Calculated properties

We ran SevenNet-l3i5 (machine-learned potential) on AgCuAs₂S₂ in Pmn2₁, #31 and found that its E_f is -0.1 eV per atom. We ran GGA-PBE on neutral O in an interstitial position in β-cobalt aluminide (32-atom supercell, Al-rich conditions) (remark: doubtful: it includes the strain energy of another functional's geometry) and found that its defect formation enthalpy ΔHf is 0.6 eV.